First-principles data

VASP (PBEsol, Makov-Payne) predicts that O3c vacancy with one Mg neighbor in HfO2 under Δμ(O) = −2 eV has a trap depth of the first electron of 0.669 eV, a relaxation energy (1st e⁻) of 1.03 eV, an effective correlation energy U of 0.572 eV and a binding energy of 1.79 eV.